Calculated properties

rSCAN gives tetragonal ordered BaSn0.5Ge0.5O3 [P4/mmm] (+1.2% equibiaxial strain in (001)) a mean atomic volume of 13.3 Å^3/atom.
PBEsol predicts that trigonal ordered In1.5Al1.5N2As [P3m1] has a D(E) averaged from about 0.4 eV below to about 0.4 eV above EF of 0.150 states/eV per atom.
PBEsol gives monoclinic Au3Ni4In2 [C2/m] (+2% equibiaxial strain in (001)) a mean atomic volume of 14.9 Å^3/atom.
M08-HX gives orthorhombic CsYHgSe3 [Cmcm] ([010] axis strained uniaxially by +1.5%) a theoretical min. direct gap of 4.539 eV. In the lab, unstrained CsYHgSe3 (orthorhombic, Cmcm) shows an optical gap of 2.54 eV (single crystal, (001) face).